DFT results

Within RPBE on rescaled rev-vdW-DF2 geometries, Ru(10-10) with subsurface interstitial N (N coverage 10.1 atoms/nm² (7 per cell), most weakly bound atom at its most stable site 2.15–4.3 Å below the surface, the rest staying adsorbed) (remark: the same calculation in rev-vdW-DF2 missed its lab check on pure metals; reference state: metastable, as a structure with two adatoms bonded lies lower) is found to have an energy relative to N on the surface of 1.60 eV.

Within r2SCAN+rVV10 on rescaled rev-vdW-DF2 geometries, subsurface nitrogen occupying an interstitial position in Al-terminated NiAl(100) (1.5 nitrogen atoms per nm², in the most stable of the sites lying up to 2.15 Å under the surface) (remark: the same calculation in rev-vdW-DF2 missed its lab check on pure metals) is found to have an energy relative to N on the surface of 2.42 eV.